First-principles data

Formula & Symmetry & Theory & E$_f$ [eV/atom] & experiment \\
\hline
sodium sulfite & P-3 & MS2 & -1.72 & formation enthalpy = -263.1 kcal/mol (298 K) \\